Simulation summary

With r2SCAN, we obtain for Li5Ta6Se12 (Cm) a bulk modulus of 55 GPa. Calculations on Sr2LaH5O (Imm2) with HSE06 yield an atomic volume of 16.2 Å³/atom. Calculations on a (11-20) slab of Ta3Au (R-3m) with r2SCAN yield a surface energy of 2.36 J/m². Calculations on a (1 1 6) slab of V4Mo3Tc (I4/mmm) with r2SCAN yield a work function φ of 4.33 eV. With r2SCAN+rVV10, we obtain for Hf2ReN5 (Pnnm) a density ρ of 8.19 g/cc, a ΔE vs. competing phases of 115 meV atom⁻¹ and an E_coh per atom of 6.72 eV/atom. With r2SCAN, we obtain for a (1 1 0) slab of La3GaO (Pm-3m) a surface energy of 0.98 J/m². With r2SCAN, we obtain for Ti3Mo4PtB8 (Pmmm) an enthalpy of formation of -0.78 eV/atom. With r2SCAN, we obtain for pyrite-type RhSe2 (Pa-3) a bulk modulus of 123 GPa. Calculations on CaLa2NiO6 (P21/c) with HSE06 yield a calculated E_g (direct) of 3.33 eV and a calculated E_g^SOC of 3.24 eV. Calculations on yttrium oxyorthosilicate (P21/c) with r2SCAN yield a net spin moment of 0.00 μ_B/atom. With r2SCAN+rVV10, we obtain for ordered In0.5Ga0.5F3 (R-3) an enthalpy of formation of -2.90 eV/atom. With r2SCAN, we obtain for ordered Zr0.125Ti0.875N (Fm-3m) an enthalpy of formation of -1.91 eV/atom. With r2SCAN, we obtain for the (100) surface of AcP (Fm-3m) a surface energy of 0.63 J/m². Calculations on the (211) surface of PrNiGa (Pnma) (no spin) with r2SCAN yield a surface energy of 1.14 J/m². With r2SCAN+rVV10, we obtain for W5N6 (P63/mcm) an atomic volume of 10.4 Å³/atom. Calculations on Mn15Ge5C4 (P4/m) with r2SCAN yield a net spin moment of 0.15 μ_B/atom.